## cubic MgRuNiGa (space group F-43m, cubic)
mBEEF results
density of states within about 0.4 eV of the Fermi level: 0.388 states/eV per atom

## orthorhombic Ti5In6 (space group Immm, orthorhombic)
GGA-PBEsol results
density of states within about 0.4 eV of the Fermi level: 0.866 states/eV per atom